DFT results

When a film of InAs(110) on TbN(100) is calculated with r²SCAN+rVV10, the work of separation is 0.61 J/m², the shortest distance across is 2.31 Å and the interface dipole is 1.45 eV.